- cubic Laves phase ZrCr2: MACE-MPA-0 (machine-learned potential) bulk modulus B_0 189 GPa [experimental value: bulk modulus = 162 GPa (C15)]
- MnPd5Ni6 in Pmm2: MACE-MPA-0 (machine-learned potential) bulk modulus B_0 165 GPa
- ordered RuGe0.4Si0.6 in P2/m: MACE-MPA-0 (machine-learned potential) bulk modulus B_0 291 GPa
- Rh2CuGe in Fm-3m: SevenNet-0 (machine-learned potential) bulk modulus B_0 200 GPa
- Cu3RuF7 in Cm: DFT (PBEsol) bulk modulus B_0 52 GPa
- LaAu4Al3 in P4/mmm, lattice fixed to that of LaAu4Ga3: DFT (PBEsol) bulk modulus B_0 105 GPa
- ordered CdBe2Se1.5Te1.5 in P3m1: PET-OMat-S (machine-learned potential) bulk modulus B_0 51 GPa
- TiPdSi in Pnma: HSE06 hybrid DFT bulk modulus B_0 183 GPa
- Cs2BaZn2Te4 in C2/m: r2SCAN meta-GGA bulk modulus B_0 16 GPa
- Nb3AlN2 in P63/mmc: DFT (PBEsol) bulk modulus B_0 221 GPa
- MnIrCoGe in F-43m: r2SCAN meta-GGA bulk modulus B_0 215 GPa
- Au3Sn in Pmmn: MACE-MPA-0 (machine-learned potential) bulk modulus B_0 93 GPa